| Crystal | Symmetry | System | Theory | Theoretical band gap [eV] |
|---|---|---|---|---|
| CrB-type CaSi | Cmcm | at a pressure of 4 GPa | DFT (PBE) | 0.00 |